Computed values

BrFr2I3Tl2 (space group Pm, no. 6), -2% uniaxial strain along [001] by HSE → lattice parameter a 9.169 Å, lattice constant b 5.268 Å, c 8.956 Å, theoretical density 5.354 g/cm3, mean nearest-neighbor separation 3.577 Å, minimum distance from Tl to its nearest neighbors 3.476 Å
Ag2SiS3 (space group Cmc21) by GGA-PBEsol → bulk modulus B_0 64 GPa
PdRuSc2 (space group P4/mmm, no. 123) by WC (remark: doubtful) → Fermi velocity averaged over the Fermi surface 4.939 10⁵ m/s
InPt2Zr (space group Fm-3m, no. 225) by SCAN (remark: doubtful: it includes the strain energy of another functional's geometry) → E_f -1.01 eV atom⁻¹
Pb3Se3SnTe (space group R3m, no. 160) by r²SCAN+rVV10 → atomic volume 29.6 Å^3/atom
Cd6PbTe7 (space group R3m, no. 160) by r²SCAN → atomic volume 36.8 Å^3/atom
Ga2B4As3Sb3 (space group P3m1), +2% biaxial strain in the (0001) plane by rMGGAC → calculated E_g (direct) 0.639 eV
AuMoPt2 (space group P4/mmm, no. 123) by LDA+SOC → DOS near E_F (about ±0.2 eV) 0.626 states/eV per atom